First-principles data

formula, space group, method, average nearest-neighbor distance around Ge (CN = 8) [Å]
ZrTa3Si2Ge2Te4, No. 42, r²SCAN+D3(BJ), 2.615
Y2Ni8SnGe, Immm, DFT (r2SCAN), 2.450